DFT results

HSE06 predicts that bismuth substituting for antimony (BiSb) in AlInPSb (space group #156) (11.1% Bi substitution) has a D(E) averaged from about 0.4 eV below to about 0.4 eV above EF of 0.037 states/eV per atom.
r2SCAN gives RuNaO3 (space group #12) a D(E) averaged from about 0.4 eV below to about 0.4 eV above EF of 0.467 states/eV per atom.
PBEsol gives aluminum substituting for boron (AlB) (7-fold site) in FeB4 (space group #194) (site fraction 1/32) a D(E) averaged from about 0.4 eV below to about 0.4 eV above EF of 0.344 states/eV per atom and a spin polarization near the Fermi level of 1.09 %.
r2SCAN predicts that antimony substituting for molybdenum (SbMo) in A15 Mo3Ge (site fraction 1/24) has a D(E) averaged from about 0.4 eV below to about 0.4 eV above EF of 0.521 states/eV per atom.
HSE06 predicts that a neutral rhodium vacancy (VRh) (site 4 of 4) in Rh9IrTi2 (space group #123) (supercell size: 48 atoms) has a D(E) averaged from about 0.4 eV below to about 0.4 eV above EF of 0.605 states/eV per atom.
rSCAN predicts that BaSi2 (space group P6/mmm) has a D(E) averaged from about 0.4 eV below to about 0.4 eV above EF of 0.517 states/eV per atom.
r2SCAN predicts that LaMg2Ca (space group #225) has a D(E) averaged from about 0.4 eV below to about 0.4 eV above EF of 0.832 states/eV per atom.
PBEsol gives neutral interstitial carbon (C_i) in PtWNb14 (space group #65) (supercell size: 32 atoms) a D(E) averaged from about 0.4 eV below to about 0.4 eV above EF of 0.895 states/eV per atom.
PBEsol predicts that a neutral Ti vacancy (3-fold site) in Ti3Ta2Al2C3 (space group R-3m) (40-atom cell) has a D(E) averaged from about 0.4 eV below to about 0.4 eV above EF of 0.412 states/eV per atom.
HSE06 predicts that Co substituting for Fe in LaFeSn3 (space group I4mm) (1 in 5) has a D(E) averaged from about 0.4 eV below to about 0.4 eV above EF of 0.358 states/eV per atom.
optB88-vdW gives sulfur substituting for boron (SB) in RhIrBaB2 (space group #119) (site fraction 1/10) a D(E) averaged from about 0.4 eV below to about 0.4 eV above EF of 0.311 states/eV per atom.
r2SCAN gives a neutral Hf vacancy (next to 3 C and 3 N) in HfZrCN (space group P3m1) (32-atom cell) a D(E) averaged from about 0.4 eV below to about 0.4 eV above EF of 0.291 states/eV per atom.
HSE06 predicts that a free-standing 2D crystal of PtCoSe4 has a D(E) averaged from about 0.4 eV below to about 0.4 eV above EF of 0.333 states/eV per atom.
PBEsol predicts that nickel substituting for chromium (NiCr) in FeCrY2 (space group #160) (site fraction 1/7) has a D(E) averaged from about 0.4 eV below to about 0.4 eV above EF of 1.184 states/eV per atom.
HSE06 gives a neutral rhodium vacancy (VRh) in AgRhCa2N (space group #123) (supercell size: 30 atoms) a D(E) averaged from about 0.4 eV below to about 0.4 eV above EF of 0.297 states/eV per atom.
r2SCAN+SOC gives arsenic substituting for phosphorus (AsP) (5-fold site) in MoP2 (space group #36) (6.25% As substitution) a D(E) averaged from about 0.4 eV below to about 0.4 eV above EF of 0.168 states/eV per atom.
LDA predicts that 1T-TiSe2 has a D(E) averaged from about 0.4 eV below to about 0.4 eV above EF of 0.379 states/eV per atom.
HSE06 predicts that a neutral arsenic vacancy (VAs) in Ti5As3 (space group #193) (supercell size: 32 atoms) has a D(E) averaged from about 0.4 eV below to about 0.4 eV above EF of 0.570 states/eV per atom.
r2SCAN+D3(BJ)-ATM gives a neutral Au vacancy (next to 12 Au) in VAu4 (space group Fmmm) (30-atom cell) a D(E) averaged from about 0.4 eV below to about 0.4 eV above EF of 0.476 states/eV per atom, a net spin magnetization integrated over the cell of 0.059 Bohr magnetons and a maximum local spin moment of 2.119 Bohr magnetons.
HSE06 gives Pd2Nb (space group #71) a D(E) averaged from about 0.4 eV below to about 0.4 eV above EF of 0.488 states/eV per atom.
r2SCAN gives gold substituting for cobalt (AuCo) in Al5CoSc (space group #123) (site fraction 1/4) a D(E) averaged from about 0.4 eV below to about 0.4 eV above EF of 0.296 states/eV per atom.
r2SCAN predicts that Al2ScLa (space group #123) has a D(E) averaged from about 0.4 eV below to about 0.4 eV above EF of 0.570 states/eV per atom.
PBEsol predicts that manganese substituting for rhodium (MnRh) in AuRhZr (space group #107) (site fraction 1/9) has a D(E) averaged from about 0.4 eV below to about 0.4 eV above EF of 0.583 states/eV per atom, a spin polarization near the Fermi level of -12.37 %, a net spin magnetization integrated over the cell of 4.522 Bohr magnetons and a maximum local spin moment of 3.828 Bohr magnetons.
HSE06 gives lead substituting for bismuth (PbBi) in PdBi2 (space group #205) (site fraction 1/16) a D(E) averaged from about 0.4 eV below to about 0.4 eV above EF of 0.397 states/eV per atom.
r2SCAN predicts that ruthenium substituting for copper (RuCu) in CuSr2O3 (space group #71) (site fraction 1/5) (remark: doubtful: two programs disagree under PBEsol) has a D(E) averaged from about 0.4 eV below to about 0.4 eV above EF of 0.166 states/eV per atom, a spin polarization near the Fermi level of -45.50 %, a net spin magnetization integrated over the cell of 3.973 Bohr magnetons and a maximum local spin moment of 1.783 Bohr magnetons.
PBEsol gives Cd substituting for In (site 2 of 2) in SrLa5In4 (space group P4/mmm) (1 in 16) a D(E) averaged from about 0.4 eV below to about 0.4 eV above EF of 1.077 states/eV per atom.
TM predicts that RuNb3 (space group #223) has a D(E) averaged from about 0.4 eV below to about 0.4 eV above EF of 0.753 states/eV per atom.
PBEsol predicts that a neutral iron vacancy (VFe) (site 1 of 2) in Fe2Lu (space group #194) (supercell size: 36 atoms) has a D(E) averaged from about 0.4 eV below to about 0.4 eV above EF of 1.074 states/eV per atom, a spin polarization near the Fermi level of -8.48 %, a net spin magnetization integrated over the cell of 30.62 Bohr magnetons and a maximum local spin moment of 1.734 Bohr magnetons.
r2SCAN+SOC gives TiZr3N4 (space group #139) a D(E) averaged from about 0.4 eV below to about 0.4 eV above EF of 0.385 states/eV per atom.
r2SCAN gives neutral interstitial oxygen (O_i) in Cu4Rh (space group #87) (supercell size: 30 atoms) a D(E) averaged from about 0.4 eV below to about 0.4 eV above EF of 0.582 states/eV per atom.
HSE06 predicts that a neutral Al interstitial in LuAuAl (space group P31m) (27-atom cell) has a D(E) averaged from about 0.4 eV below to about 0.4 eV above EF of 0.258 states/eV per atom.
HSE06 gives a neutral tin vacancy (VSn) (site 3 of 4) in Bi2Sn4Cu5Au (space group #156) (supercell size: 36 atoms) a D(E) averaged from about 0.4 eV below to about 0.4 eV above EF of 0.320 states/eV per atom.